[PBE] CaMn2TiO6 (space group R3): magnetic moment = 0.00 Bohr magnetons per atom
[r2SCAN+rVV10] tetragonal Rb2MoCl4 (space group I4/mmm, No. 139): theoretical density = 3.12 g/cm^3, energy above the convex hull of competing phases = 20 meV per atom, cohesive energy = 3.65 eV per atom
[GLLB-SC] orthorhombic silver bismuth ditelluride (AgBiTe2) (space group P212121, No. 19): calculated GLLB-SC direct–fundamental gap difference = 0.00 eV
[r²SCAN] HoIr2Si2 (space group I4/mmm): theoretical density = 12.38 g/cm^3, energy above the convex hull of competing phases = -108 meV per atom, DOS(E_F) = 0.35 per eV per atom
[r²SCAN] orthorhombic Cs2AuAlAs2 (space group Ibam, No. 72): formation enthalpy = -0.63 eV per atom
[r²SCAN] rhombohedral Ce2NTe (space group R-3m, No. 166): formation enthalpy = -1.56 eV per atom
[the Bethe-Salpeter equation (on r2SCAN's bands)] trigonal CaAgBr3 (space group P-3m1, No. 164), gap: HSE06: E_b^BSE (lowest singlet exciton) = 0.829 eV, first bright exciton energy above S_1 = 0.000 meV, total oscillator strength density of the lowest-lying bright exciton = 0.34 per nm³, first bright exciton's oscillator strength in its most strongly absorbed polarisation = 0.5 per nm³, E(S_1) − E(T_1) = 122.5 meV
[r²SCAN] MnCrF6 (space group P-1): formation enthalpy = -2.94 eV per atom